DFT results

Calculations on Ge2BiSb3Te8 (Pm) with MACE-MPA-0 (machine-learned potential) yield a GH of 9.56 GPa, an E_VRH of 26.51 GPa, a VRH Poisson's ratio of 0.387, a polycrystalline longitudinal elastic wave velocity vl of 2.781 km s⁻¹, a S-wave velocity of the polycrystalline material of 1.196 km s⁻¹ and a Debye characteristic temperature from elastic data of 128.2 K. Calculations on Pb6SSe3Te2 (Pm) (-1.5% uniaxial strain along [001]) with GGA-PBEsol (remark: doubtful: the gap is so narrow that the bands may be inverted) yield a conduction-band effective mass of 0.11 m_0.